Compound & Case & Functional & Remark & Total energy relative to the wurtzite structure [meV per formula unit] \\
\hline
layered hexagonal (held flat) AlN with In on 50% of the cation sites & stress-free, one quasi-random Al24In24N48 cell & HSE06 on r2SCAN+rVV10 geometries & not checked against measurements & 345.1 \\
layered hexagonal GaN (constrained planar) with 50% of the cations replaced by Sc in complete columns along the c axis & Ga24Sc24N48 supercell, zero stress & PBEsol & not checked against measurements & 69.1 \\
(Ca, Hf) co-doped layered hexagonal Al0.75Sc0.25N with 2.08% Ca and 2.08% Hf on the cation sites, layers held flat & σ = 0, single SQS configuration, Al34Sc12HfCaN48 & r2SCAN & not checked against measurements & 122.5 \\
rock salt GaN with Li on 4.17% of the cation sites and Zr on 8.33% of the cation sites & stress-free, one quasi-random Ga42Zr4Li2N48 cell & HSE06 on r2SCAN+rVV10 geometries & the same calculation in r2SCAN+rVV10 missed its lab check & 727.4 \\
layered hexagonal ZnO doped with 8.33 cat% Sr, held flat & σ = 0, single SQS configuration, Zn44Sr4O48 & PBEsol & not checked against measurements & 125.6 \\
zinc-blende-type AlN alloyed with In at a cation fraction of 16.7% & σ = 0, single SQS configuration, Al40In8N48 & PBEsol & not checked against measurements & 45.8 \\
Al0.67Sc0.33N:Be,O (rock salt, Be cation fraction 4.17%, O anion fraction 4.17%) & σ = 0, single SQS configuration, Al30Sc16Be2N46O2 & r2SCAN+rVV10 & this method missed its lab check & 115.0 \\
zinc-blende-type AlN alloyed with B and Y at cation fractions of 16.7% and 16.7%, respectively & σ = 0, single SQS configuration, Al32B8Y8N48 & r2SCAN & not checked against measurements & 65.1 \\
layered hexagonal (held flat) AlN with La on 8.33% of the cation sites, with the dopants confined to every second basal plane & stress-free, Al44La4N48 cell & HSE06 on r2SCAN+rVV10 geometries & not checked against measurements & 318.2 \\
layered hexagonal Al0.75Sc0.25N doped with 4.17 cat% Y, held flat & σ = 0, single SQS configuration, Al34Sc12Y2N48 & r2SCAN & not checked against measurements & 140.1 \\
zinc-blende-type AlN alloyed with Zn and V at cation fractions of 25% and 12.5%, respectively & σ = 0, single SQS configuration, Al30Zn12V6N48 & r2SCAN+rVV10 & not checked against measurements & 35.1 \\
NaCl-type Al0.83Sc0.17N with Gd substituting 16.7% of the cations & σ = 0, single SQS configuration, Al32Sc8Gd8N48 & PBEsol & the same calculation in r2SCAN+rVV10 missed its lab check & 173.3 \\
nonpolar layered hexagonal ZnO in which the layers are held flat and magnesium substitutes for 50% of all cations while occupying only alternate basal layers & Zn24Mg24O48 supercell, zero stress & LDA & not checked against measurements & -1.3 \\
(Ca, Ti) co-doped layered hexagonal GaN with 4.17% Ca and 4.17% Ti on the cation sites, layers held flat & σ = 0, single SQS configuration, Ga44Ca2Ti2N48 & r2SCAN+rVV10 & not checked against measurements & 421.4 \\
(Ca, Si) co-doped layered hexagonal AlN with 12.5% Ca and 12.5% Si on the cation sites, layers held flat & σ = 0, single SQS configuration, Al36Ca6Si6N48 & HSE06 on r2SCAN+rVV10 geometries & not checked against measurements & 271.5 \\
layered hexagonal Al0.67Sc0.33N doped with 25 cat% Ga, held flat & σ = 0, single SQS configuration, Al20Sc16Ga12N48 & HSE06 on r2SCAN+rVV10 geometries & not checked against measurements & 138.6 \\
layered hexagonal (held flat) GaN with Gd on 16.7% of the cation sites & stress-free, one quasi-random Ga40Gd8N48 cell & HSE06 on r2SCAN+rVV10 geometries & not checked against measurements & 377.5 \\
layered hexagonal AlN doped with 4.17 cat% B, held flat & σ = 0, single SQS configuration, Al46B2N48 & PBEsol & not checked against measurements & 224.5 \\
layered hexagonal (held flat) Al0.67Sc0.33N with Zn on 6.25% of the cation sites and compensating vacancies on 2.08% of the N sites & stress-free, one quasi-random Al29Sc16Zn3N47 cell & r2SCAN+rVV10 & not checked against measurements & 77.6 \\
zinc-blende-type AlN alloyed with La at a cation fraction of 16.7% & σ = 0, single SQS configuration, Al40La8N48 & r2SCAN+rVV10 & not checked against measurements & 55.9 \\
Al0.75Sc0.25N:Ca (layered hexagonal, planarity enforced, Ca = 12.5% of cations, compensating V_N = 4.17% of N sites) & σ = 0, single SQS configuration, Al30Sc12Ca6N46 & r2SCAN+rVV10 & not checked against measurements; an electronic state is unsure & 84.2 \\
NaCl-type GaN with Lu substituting 25% of the cations & σ = 0, single SQS configuration, Ga36Lu12N48 & r2SCAN+rVV10 & this method missed its lab check & 522.9 \\
NaCl-type Al0.75Sc0.25N with Gd substituting 8.33% of the cations & σ = 0, single SQS configuration, Al32Sc12Gd4N48 & PBEsol & the same calculation in r2SCAN+rVV10 missed its lab check & 136.2 \\
layered hexagonal (held flat) Al0.83Sc0.17N with compensating vacancies on 4.17% of the cation sites and compensating vacancies on 4.17% of the N sites & stress-free, one quasi-random Al38Sc8N46 cell & r2SCAN & not checked against measurements & 86.8 \\
zinc blende AlN with Zr on 6.25% of the cation sites and compensating vacancies on 2.08% of the cation sites & stress-free, one quasi-random Al44Zr3N48 cell & LDA & not checked against measurements & 59.6 \\
NaCl-type Al0.83Sc0.17N with Ga substituting 8.33% of the cations & σ = 0, single SQS configuration, Al36Sc8Ga4N48 & r2SCAN+rVV10 & this method missed its lab check & 255.7 \\
layered hexagonal ZnO doped with 4.17 cat% Ca, held flat & σ = 0, single SQS configuration, Zn46Ca2O48 & PBEsol & not checked against measurements & 113.6 \\
rock salt Al0.75Sc0.25N with Ca on 4.17% of the cation sites and Zr on 4.17% of the cation sites & stress-free, one quasi-random Al32Sc12Zr2Ca2N48 cell & LDA & the same calculation in r2SCAN+rVV10 missed its lab check & 47.6 \\
nonpolar layered hexagonal ZnO in which the layers are held flat and magnesium substitutes for 25% of all cations while occupying only alternate basal layers & Zn36Mg12O48 supercell, zero stress & LDA & not checked against measurements & 67.9 \\
layered hexagonal (held flat) AlN with B on 8.33% of the cation sites and Lu on 8.33% of the cation sites & stress-free, one quasi-random Al40B4Lu4N48 cell & PBEsol & not checked against measurements & 229.6 \\
NaCl-type GaN with Sc substituting 16.7% of the cations & σ = 0, single SQS configuration, Ga40Sc8N48 & r2SCAN+rVV10 & this method missed its lab check & 593.4 \\
(Ca, Zr) co-doped layered hexagonal Al0.75Sc0.25N with 2.08% Ca and 2.08% Zr on the cation sites, layers held flat & σ = 0, single SQS configuration, Al34Sc12ZrCaN48 & r2SCAN+rVV10 & not checked against measurements & 113.8 \\